Simulation summary

formula; symmetry; theory; magnetic moment [μB/atom]
tetragonal Lu2AuN2 (lutetium gold nitride); I4/mmm; r²SCAN; 0.00
monoclinic LiClF2; C2/m; r²SCAN+rVV10; 0.00
LiSn2As3; Cmc21; r²SCAN; 0.00
PtCuB; R3m; r²SCAN+rVV10; 0.00
cubic intermetallic Nb3AuZn; P213; r²SCAN; 0.00
hexagonal Hf5SiBi3; P63/mcm; r²SCAN+rVV10; 0.00
NaCuTe; P4/nmm; HSE06; 0.00
tetragonal SrTa2Cl12 (strontium tantalum chloride); P4/nbm; r²SCAN+rVV10; 0.00
monoclinic Li2Ba2MoO6 (lithium barium molybdenum oxide); C2/m; r²SCAN; 0.00
orthorhombic antimony selenoiodide (SbSeI); Pnma; rev-vdW-DF2; 0.00
rhombohedral Tl3SeCl; R3c; r²SCAN+rVV10; 0.00
TiNbC2; R-3m; r²SCAN; 0.00
trigonal GaSeI; P3m1; r²SCAN+D4; 0.00
orthorhombic Y2Ru3Ge5 (yttrium ruthenium germanide); Ibam; r²SCAN; 0.00
tetragonal Y2ZnGe2 (yttrium zinc germanide); P4/mbm; r²SCAN; 0.00
rhombohedral MgBiPo; R-3m; r²SCAN+rVV10; 0.00